[PBE] BaScSi in #129: formation energy per atom = -0.49 eV atom⁻¹
[r²SCAN broken-symmetry total energies] NV⁻ in diamond at (−1.8, −1.8, −1.8)% strain, 3.55% ¹³C: singlet–triplet splitting E(singlet) − E(triplet) = 0.30 eV